Within r²SCAN+D4, monoclinic SiTeS (C2) (remark: doubtful: it includes the strain energy of another functional's geometry) is found to have an energy of mixing from SiS2 and SiTe2 in the Ibam structure of 32.61 meV/atom. triclinic ordered SiTe0.25S1.75 (P1) was studied in r²SCAN+D3(BJ) (remark: doubtful: the cell and its end members may not have kept one structure), where its energy of mixing from SiS2 and SiTe2 in the Ibam structure equals 15.86 meV/atom.